RPBE ΔSCF on r2SCAN+rVV10 geometries gives a surface Ru atom (bonded to H and 9 Ru; 1.2 Å below the adsorbate-free surface's top heavy atom) beside adsorbed atomic H on O(2×2)/Ru(0001) surface with hcp-site O at 1/4 ML coverage (adsorbed at a surface density of 0.99 × 10¹⁴ per cm²) a Ru 3d5/2 core-electron binding energy (CEBE) from E_F on a scale anchored to one measured line of 279.53 eV and a ΔBE(Ru 3d5/2) vs. the substrate peak of -0.47 eV.